Calculated properties

| Formula | Space group | Case | Functional | Remark | Surface energy [J/m2] |
|---|---|---|---|---|---|
| VHfNbC3 (vanadium hafnium niobium carbide) | P3m1 | (11-20)-oriented surface, 6.2 Å film | r2SCAN+rVV10+SOC | doubtful: it includes the strain energy of another functional's geometry | 3.58 |
| Hf6CN2 | P-31m | (11-20)-oriented surface, 11.1 Å film | rev-vdW-DF2 | doubtful: it includes the strain energy of another functional's geometry | 2.76 |
| La5Ag4 intermetallic | C2/m | (0 1 0)-oriented surface, 8.0 Å film | HSE03 | doubtful: it includes the strain energy of another functional's geometry | 0.74 |
| Ta2NbVN4 (tantalum niobium vanadium nitride) | P-6m2 | (11-20)-oriented surface, 5.8 Å film | r2SCAN | - | 3.04 |
| CrFeSb4 (chromium iron antimonide) | P2/m | (1 1 0)-oriented surface, 8.3 Å film | PBEsol | - | 0.98 |
| MgZn3SeTe3 | Cm | (0 1 0)-oriented surface, 6.4 Å film | HISS | doubtful: it includes the strain energy of another functional's geometry | 0.30 |
| Heusler NbNi2Sn | - | (1 1 0)-oriented surface, 10.8 Å film | HSE06 | doubtful: it includes the strain energy of another functional's geometry | 1.70 |
| CdHgSSe | Pmn21 | (100) surface, 4.2 Å film | r2SCAN | - | 0.23 |
| Nb2Co2GaSb (niobium cobalt gallium antimonide) | I-42d | (1 1 0)-oriented surface, 6.1 Å film | r2SCAN | - | 2.31 |
| FeCo7 intermetallic | P-6m2 | (11-20)-oriented surface, 3.7 Å film | HSE06 | doubtful: it includes the strain energy of another functional's geometry | 1.62 |
| Y3Sc7 intermetallic | C2/m | (0 1 0)-oriented surface, 9.4 Å film | BEEF-vdW | doubtful: it includes the strain energy of another functional's geometry | 1.11 |
| Hf5CN4 | I4/mmm | (0 0 1)-oriented surface, 11.3 Å film | r2SCAN | - | 1.76 |